First-principles data

OH-terminated α-cristobalite SiO₂(101) with 4.9 single Si-OH groups per nm², band of the Si-O stretch of OH bonded to Si (mixed with the bend of OH bonded to Si; motion of the slab's own bonds; 5 modes per cell) at the reacting site before the step O-SiMe3* + HfCl4 → O-HfCl3* + SiMe3Cl (earlier: SiMe3(NMe2) binds at O-H and loses NMe2 as HNMe2), slab model with a cell area of 1.6 nm²
functional: PBEsol
remark: not checked against measurements; rough, from few k-points
infrared intensity (per cell, summed over both in-plane directions): 490 km/mol

β-Si₃N₄(0001) covered with NH₂ (6.0 nm⁻²) and NH (6.0 nm⁻²), band of the twist of NH2 bonded to Hf and Si (mixed with the rock of NH2 bonded to Si; the higher in wavenumber of 2 such; one mode per cell) at the reacting site after the step N-H* + N-Hf(NH2)3* → (N)2Hf(NH2)2* + NH3 (earlier: HfCl4 binds at N-H and loses Cl as HCl, then NH3 replaces the grafted group's Cl with NH2, releasing HCl (three times)), slab model with a cell area of 1.5 nm²
functional: PBEsol
remark: not checked against measurements; the product may have lower forms
infrared intensity (per cell, field normal to the surface): 6.7 km/mol

Si(001)-2×1 surface without adsorbates, band of the wag of GeH2 bonded to Ge (mixed with the rock of GeH2 bonded to Ge; the lower in wavenumber of 2 such; one mode per cell) at the reacting site after the step Ge2H6(g) → Ge2H5* + H* (at the two atoms of one dimer (bare Si and bare Ge)), slab model with a cell area of 2.4 nm²
functional: r2SCAN+rVV10
remark: not checked against measurements; the product may have lower forms
infrared intensity (per cell, field normal to the surface): 16 km/mol

amorphous InGaZnO4 with 6.9 OH per nm², band of the Ga-O stretch of O bonded to Ga and Si (mixed with the Si-O stretch of O bonded to Ga and Si; 2 modes per cell) at the reacting site after the step O-H* + O-SiH2(NEt2)* → (O)2SiH2* + HNEt2 (earlier: SiH2(NEt2)2 binds at O-H and loses NEt2 as HNEt2), 1.2 nm² cell
functional: PBEsol
remark: not checked against measurements; one small patch, and a learned potential made the glass; the product may have lower forms
infrared intensity (per cell, field normal to the surface): 15 km/mol

hydroxylated α-Al2O3(0001), with 15.3 bridging OH per nm², band of the bend of OH bonded to two Al (the higher in wavenumber of 2 such; 5 modes per cell) at the reacting site before the step O-H* + RuCp2 → O-Ru(C5H5)* + CpH, 1.4 nm² cell
functional: r2SCAN+rVV10
remark: not checked against measurements
infrared intensity (per cell, field normal to the surface): 60 km/mol

bare Ru(0001), band of the W-C stretch of C bonded to O, Ru and W (mixed with the skeletal bend at C bonded to O and W; skeletal bend at W bonded to four C and four Ru; 2 modes per cell) at the reacting site after the step W(CO)5* → W(CO)4* + CO* (earlier: W(CO)6 dissociates at its bond to CO), 1.0 nm² cell
functional: r2SCAN+rVV10
remark: not checked against measurements; the product may have lower forms
infrared intensity (per cell, field normal to the surface): 8.6 km/mol

adsorbate-free Ir(111), band of the umbrella of CH3 bonded to Ir (one mode per cell) at the reacting site before the step Me* → CH2* + H* (earlier: Me is adsorbed alone), slab model with a cell area of 1.0 nm²
functional: PBEsol
remark: not checked against measurements
infrared intensity (per cell, field normal to the surface): 0.8 km/mol

hydroxylated monoclinic HfO2(001), with 7.6 bridging OH per nm², band of the Hf-Cl stretch of Cl bonded to Hf (the lower in wavenumber of 2 such; one mode per cell) at the reacting site before the step O-H* + O-HfCl3* → (O)2HfCl2* + HCl (earlier: HfCl4 binds at O-H and loses Cl as HCl; one surface proton had also moved), 1.1 nm² cell
functional: r2SCAN+rVV10
remark: not checked against measurements; less sure, as it couples to atoms that were held
infrared intensity (per cell, field normal to the surface): 11 km/mol